Computed values

formula; space group; system; method; remark; result
HfRhGe; P-62m; uniaxially strained by +2% along [0001], zero transverse strain; r2SCAN; doubtful; energy relative to the unstrained cell 4.946 meV/atom
TaNb2N3; Cm; under biaxial strain of +3% in the (001) plane; PET-OMAD-S (machine-learned potential); -; "energy relative to the unstrained cell 33.51 meV/atom; mean in-plane stress, positive in tension 15.94 GPa"
Ag5CuSn2; Pmm2; under biaxial strain of -2% in the (100) plane; PBEsol; -; "energy relative to the unstrained cell 7.556 meV/atom; mean in-plane stress, positive in tension -3.363 GPa"
MgZnO2; P3m1; -2% biaxial strain in the (0001) plane; LAK; -; "energy relative to the unstrained cell 7.531 meV/atom; mean in-plane stress, positive in tension -5.083 GPa"
SnGe2N4; Pm; uniaxial strain ε = -2.25% along [100]; PBE; -; "energy relative to the unstrained cell 2.966 meV/atom; uniaxial stress, positive in tension -2.834 GPa"
lutetium tantalate; P2/c; uniaxial strain ε = -1.5% along [100]; PBE; -; "energy relative to the unstrained cell 1.356 meV/atom; uniaxial stress, positive in tension -2.237 GPa"
zinc-blende GaAs; F-43m; +1.6% uniaxial strain along [110]; LDA; -; "energy relative to the unstrained cell 2.037 meV/atom; uniaxial stress, positive in tension 1.824 GPa"
scandium pyrogermanate; Fd-3m; under biaxial strain of -0.8% in the (111) plane; rigid-ion Morse (force field); -; "energy relative to the unstrained cell 1.161 meV/atom; mean in-plane stress, positive in tension -2.328 GPa"
LaLuY2O6; P3m1; under biaxial strain of -2.25% in the (0001) plane; LAK; doubtful: it includes the strain energy of another functional's geometry; energy relative to the unstrained cell 17.29 meV/atom
ordered Al0.625Ga0.375N; P-4; under biaxial strain of -1.2% in the (100) plane; PBE+D4; -; "energy relative to the unstrained cell 2.714 meV/atom; mean in-plane stress, positive in tension -3.407 GPa"
BiSbTe3; P3m1; +4.5% uniaxial strain along [11-20], other dimensions held; MACE-MPA-0+D3(BJ) (machine-learned potential); -; "energy relative to the unstrained cell 13.19 meV/atom; uniaxial stress, positive in tension 2.765 GPa"
Na3AgS2; Ibam; under biaxial strain of -0.5% in the (001) plane; SevenNet-l3i5 (machine-learned potential); -; "energy relative to the unstrained cell 0.169 meV/atom; mean in-plane stress, positive in tension -0.229 GPa"
Zn3SSe2; P3m1; uniaxial strain ε = +0.5% along [1-100]; PET-OMat-S+D3(BJ) (machine-learned potential); -; "energy relative to the unstrained cell 0.148 meV/atom; uniaxial stress, positive in tension 0.423 GPa"
ordered Ta0.5Nb0.5O2; Pmmm; uniaxial strain ε = -2.4% along [010]; SevenNet-0 (machine-learned potential); -; "energy relative to the unstrained cell 8.077 meV/atom; uniaxial stress, positive in tension -8.482 GPa"
PtNi3Ge4; Pmc2_1; uniaxial strain ε = +4.5% along [100]; LDA; doubtful; energy relative to the unstrained cell 9.404 meV/atom
calcite-type gallium borate; R-3c; under biaxial strain of -1.5% in the (0001) plane; PET-OMat-S (machine-learned potential); -; "energy relative to the unstrained cell 5.496 meV/atom; mean in-plane stress, positive in tension -6.669 GPa"
ordered InP0.25As0.75; Pmm2; under biaxial strain of -2.4% in the (001) plane; PBEsol; -; "energy relative to the unstrained cell 8.037 meV/atom; mean in-plane stress, positive in tension -1.994 GPa"
ordered Ta0.5Nb0.5P; Imm2; +3% biaxial strain in (001), no Poisson relaxation; rev-vdW-DF2; -; "energy relative to the unstrained cell 41.76 meV/atom; mean in-plane stress, positive in tension 13.03 GPa"
Ba2TiSnO6; P4/mmm; under biaxial strain of -1.5% in the (001) plane; rigid-ion Morse (force field); -; "energy relative to the unstrained cell 5.187 meV/atom; mean in-plane stress, positive in tension -4.246 GPa"
BaNiS2; P4/nmm; uniaxial strain ε = -1% along [110]; PET-MAD-S 1.6 (machine-learned potential); -; "energy relative to the unstrained cell 0.989 meV/atom; uniaxial stress, positive in tension -1.483 GPa"
ordered Hf0.5Zr0.5Ge0.5Si0.5O4; I-4; under biaxial strain of -1.6% in the (001) plane; PET-MAD-S 1.6+D3(BJ) (machine-learned potential); -; "energy relative to the unstrained cell 8.407 meV/atom; mean in-plane stress, positive in tension -8.554 GPa"
Fe4Pt3Pd; Cmmm; +1% biaxial strain in (010), no Poisson relaxation; EAM (force field); -; "energy relative to the unstrained cell 3.597 meV/atom; mean in-plane stress, positive in tension 4.388 GPa"
polydymite (trinickel tetrasulfide); -; uniaxially strained by +3% along [111], zero transverse strain; PET-OMat-S (machine-learned potential); -; "energy relative to the unstrained cell 7.196 meV/atom; uniaxial stress, positive in tension 5.110 GPa"
AuGaSSe; Cm; under biaxial strain of +0.5% in the (001) plane; r2SCAN+D3(BJ); -; "energy relative to the unstrained cell 0.406 meV/atom; mean in-plane stress, positive in tension 0.608 GPa"
wurtzite gallium nitride; P6_3mc; under biaxial strain of +1.5% in the (11-20) plane; PBE+D3; -; "energy relative to the unstrained cell 5.975 meV/atom; mean in-plane stress, positive in tension 5.213 GPa"
SnSeN2S; I-4m2; +2% uniaxial strain along [110]; WC; -; "energy relative to the unstrained cell 1.915 meV/atom; uniaxial stress, positive in tension 2.109 GPa"
iron diboride; Pnma; under biaxial strain of +2% in the (010) plane; r2SCAN; -; "energy relative to the unstrained cell 11.94 meV/atom; mean in-plane stress, positive in tension 13.17 GPa"
ordered Ta0.25Nb0.75N; P-6m2; uniaxial strain ε = +0.8% along [11-20]; PET-MAD-S 1.6 (machine-learned potential); -; "energy relative to the unstrained cell 0.772 meV/atom; uniaxial stress, positive in tension 3.080 GPa"
ordered Ge1.5Si1.5N4; P-6; uniaxial strain ε = +2% along [0001]; PET-OMat-S (machine-learned potential); -; "energy relative to the unstrained cell 5.756 meV/atom; uniaxial stress, positive in tension 7.884 GPa"
cubic strontium titanate; -; uniaxial strain ε = -3% along [001]; optB88-vdW; -; "energy relative to the unstrained cell 10.85 meV/atom; uniaxial stress, positive in tension -10.14 GPa"
LuGaO3; P63/mmc; +0.5% biaxial strain in the (0001) plane; LDA; doubtful: it includes the strain energy of another functional's geometry; energy relative to the unstrained cell 1.386 meV/atom
ordered InP0.5As0.5; P-4m2; uniaxial strain ε = +3% along [100]; PBE; -; "energy relative to the unstrained cell 5.161 meV/atom; uniaxial stress, positive in tension 2.113 GPa"